α-cristobalite SiO2(101) with 2.4 OSiMe3 and 2.4 OH per nm², surface C atom (bonded to 3 H, and to C of the adsorbate; 1.1 Å below the adsorbate-free surface's top heavy atom) beside reacted acetylacetone (enol) (turned into C6H11O2 (with CH3 from the slab, on Si)), coverage 0.61 per nm² by r2SCAN ΔSCF on r2SCAN+rVV10 geometries (remark: its lab check passed, but had no case like this; one of several forms of this termination; other products may be lower) → core-level C 1s binding energy (from the vacuum level of the adsorbate-free surface, calibrated to one measured line) 289.14 eV